Task: estimate the LAK on r2SCAN geometries result for an O atom (bonded to 3 In and 1 Ga; to 2 In and 1 Ga without the defect; 2.58 Å from the defect) at an O vacancy holding one H (charge +1; as H on metal; the missing O was bonded to 2 Ga and 1 Zn; nearest metals Ga at 1.8 Å, Ga at 2.0 Å, Zn at 2.7 Å, Zn at 2.9 Å and Zn at 3.2 Å) in InGaZnO4 quenched into the amorphous state at 3 K ps⁻¹ (remark: such values missed their lab check; a learned potential made the glass).
Answer: quadrupole coupling C_Q of ¹⁷O 3.15 MHz